First-principles data

LDA predicts that tetragonal CdAt₂ (P4₂/nmc, tetragonal) has a calculated energy band gap of 0.9 eV. r2SCAN predicts that tetragonal InGa₂P₂As (I-4m2, tetragonal) has a calculated energy band gap of 1.2 eV. r2SCAN predicts that monoclinic YSc₃O₈ (Cm, monoclinic) has a lowest zone-centre optic mode frequency (negative when imaginary) of 151.8 1/cm. BEEF-vdW gives tetragonal LaCoP (I4₁md, tetragonal) an atomic volume of 19 Å³ per atom.